Simulation summary

Task: estimate the PBEsol result for FeCo₃ (Pmmm).
Answer: lattice constant a 2.468 Å, lattice constant b 3.474 Å, lattice constant c 4.934 Å, density 9.131 g/cm³, mean distance to the nearest neighbour 2.441 Å and shortest distance between two atoms 2.423 Å

Task: estimate the PBE result for Ca3Al2Ge2 (Immm).
Answer: lattice constant a 4.125 Å, lattice constant b 4.566 Å and lattice constant c 18.64 Å

Task: estimate the PBE result for CsTlPb₂F₆ (R3).
Answer: lattice constant a 6.901 Å and lattice constant c 16.40 Å

Q: What does PBEsol give for the P_C defect in T2-MgAl₂C₂ (16.7% P)?
A: The lattice constant a is 3.468 Å, the lattice constant c is 5.959 Å, the mean distance from the doped site to its 4 nearest neighbours is 2.386 Å and the change in volume per atom is 9.036 %.

Task: estimate the PBE result for ordered Si₀.₇₅Ge₀.₂₅ (Imm2).
Answer: lattice constant a 3.904 Å, lattice constant b 12.89 Å, lattice constant c 6.756 Å, density 3.064 g/cm³, mean distance to the nearest neighbour 2.378 Å and shortest distance between two atoms other than H 2.361 Å

Experiment gives GaCuO2 (R-3m) a density of 6.034 g/cm³ (X-ray).
Task: estimate the PBE result for 2H-GaCuO₂ (P6₃/mmc).
Answer: lattice constant a 3.017 Å, lattice constant c 11.54 Å, density 6.032 g/cm³, mean distance to the nearest neighbour 1.905 Å and shortest distance between two atoms 1.868 Å

Q: What does PBEsol give for the In_Zn defect (site 1 of 4) in ordered ZnS₀.₇₅Se₀.₂₅ (Pm) (6.25% In)?
A: The lattice constant a is 6.359 Å, the lattice constant b is 3.863 Å, the lattice constant c is 6.696 Å, the mean distance from the doped site to its 4 nearest neighbours is 2.629 Å and the change in volume per atom is 2.758 %.

Task: estimate the PBEsol result for CdZnTeSe (R3m).
Answer: lattice constant a 4.305 Å, lattice constant c 21.00 Å, density 5.682 g/cm³, mean distance to the nearest neighbour 2.537 Å, mean distance from Se to its 4 nearest neighbours 2.591 Å and mean distance from Te to its 4 nearest neighbours 2.674 Å